Calculated properties

r2SCAN+rVV10 gives Na$_2$TaNbO$_6$ (R-3) (uniaxial strain ε = -3% along [0001]) (remark: doubtful) a hole eff. mass (directional harmonic avg.) of 3.759 m0.
PBEsol gives MgCdZn$_3$Te$_5$ (R3m) a hole eff. mass (directional harmonic avg.) of 0.229 m0.